Computed values

hexagonal La2CCl (P63/mmc, no. 194) by r2SCAN → rms electron velocity at the Fermi level 4.87 10⁵ m/s, intermediate-to-minimum plasma frequency ratio 4.5
tetragonal ThPt2Si2 (P4/nmm, no. 129) by r2SCAN → rms electron velocity at the Fermi level 6.19 10⁵ m/s, intermediate-to-minimum plasma frequency ratio 2.1
tetragonal CoGa3 (P42/mnm, no. 136) by r2SCAN → rms electron velocity at the Fermi level 4.38 10⁵ m/s
rhombohedral Ru4AlSi3 (R3, no. 146) by r2SCAN → rms electron velocity at the Fermi level 3.25 10⁵ m/s